compound	case	method	remark	result
H₂O* dissociation to OH* + H* on I/Mo(110) with 6.2 I atoms/nm²	1.12 nm² of surface per periodic cell	rev-vdW-DF2	this method missed its lab check on clean surfaces' barriers	E_TS − E_IS, with the adsorbed reactant as initial state 0.62 eV; reverse barrier referenced to the products adsorbed separately 1.73 eV; change in apparent activation energy relative to the clean surface, both measured from the gas phase 0.43 eV
elementary step Cu(cyclo[CCHCHCHCH])(ads) → Cu(ads) + cyclo[CCHCHCHCH](ads) on the Cu(111) surface	-	r2SCAN+rVV10//rev-vdW-DF2	the same calculation in rev-vdW-DF2 missed its lab check; an adsorbate's ring lies on the surface, and has nearly left its metal	E_TS − E_IS, with the adsorbed reactant as initial state 0.72 eV
reaction Al(acac)Cl* → AlCl* + acac* on Al-terminated NiAl(100)	acac: acetylacetonate	r2SCAN+rVV10//rev-vdW-DF2	the same calculation in rev-vdW-DF2 missed its lab check; the saddle has no imaginary mode on a rigid slab	E_TS − E_IS, with the adsorbed reactant as initial state 1.19 eV
the reaction CH4* → CH3* + H* on Al/Co-terminated CoAl(110) precovered with 4.4 AlCl per nm²	0.91 nm² cell	r2SCAN+rVV10//rev-vdW-DF2	the same calculation in rev-vdW-DF2 missed its lab check on clean surfaces' barriers; the program warned about an electronic state; the slab's lower magnetic state isn't used	E_TS − E_IS, with the adsorbed reactant as initial state 0.62 eV
the reaction Hacac* → acac* + H* on Al/Cu-terminated θ-CuAl2(101)	Hacac: acetylacetone (enol), acac: acetylacetonate	optB88-vdW//rev-vdW-DF2	the same calculation in rev-vdW-DF2 missed its lab check	E_TS − E_IS, with the adsorbed reactant as initial state 0.46 eV; apparent activation energy relative to the gas-phase reactant -0.96 eV
Al(CH₃CH(CH₂)CH₃)3I* ⟶ Al(CH₃CH(CH₂)CH₃)3* + I* over Al-terminated D023-ZrAl₃(110)	-	rev-vdW-DF2	this method missed its lab check; an adsorbate has partly split; a reactant or product has no intact minimum	E_TS − E_IS, with the adsorbed reactant as initial state 0.59 eV
Si₃H₈* → SiH₃SiHSiH₃* + H* on Br-precovered, Si-terminated tetragonal WSi₂(112) (6.4 Br/nm²)	1.24 nm² of surface per periodic cell	rev-vdW-DF2	this method missed its lab check on clean surfaces' barriers; the surface itself rearranges; the layer has a lower arrangement that the search missed; the layer rearranges into a higher form than its reference, and a lower one may exist	E_TS − E_IS, with the adsorbed reactant as initial state 1.04 eV
reaction Ru(tmm)* → Ru(CH2C(CH)CH2)* + H* on Al/Ru-terminated RuAl(110)	tmm: trimethylenemethane	rev-vdW-DF2	this method missed its lab check	E_TS − E_IS, with the adsorbed reactant as initial state 0.28 eV
CH₃OH(ads) → CH₂OH(ads) + H(ads) on Ru(0001) at a CH₂CHCH₂ precoverage of 2.9 nm⁻²	1.02 nm² of surface per periodic cell	RPBE//rev-vdW-DF2	-	E_TS − E_IS, with the adsorbed reactant as initial state 1.35 eV; reverse barrier referenced to the products adsorbed separately 0.85 eV
reaction Sc(Me-amd)3* → Sc(CH3NC(CH3)NCH2)(Me-amd)2* + H* on Al/Sc-terminated Al3Sc(111) precovered with 2.0 Me-amd per nm²	2.03 nm² cell, Me-amd: N,N'-dimethylacetamidinate	optB88-vdW//rev-vdW-DF2	the same calculation in rev-vdW-DF2 missed its lab check on clean surfaces' barriers; the layer rearranges into a higher form than its reference, and a lower one may exist	E_TS − E_IS, with the adsorbed reactant as initial state 0.95 eV
CH₃OH(ads) → CH₃O(ads) + H(ads) on MeCp-covered Ir(111) (1.9 MeCp/nm²)	1.61 nm² of surface per periodic cell	rev-vdW-DF2	this method missed its lab check on clean surfaces' barriers	E_TS − E_IS, with the adsorbed reactant as initial state 0.61 eV; reverse barrier referenced to the products adsorbed separately 0.55 eV
surface reaction CCO* → C2* + O* over η2-CuAl(001) (Al/Cu termination, b < c < a setting)	-	optB88-vdW//rev-vdW-DF2	the same calculation in rev-vdW-DF2 missed its lab check; the surface itself rearranges	E_TS − E_IS, with the adsorbed reactant as initial state 0.73 eV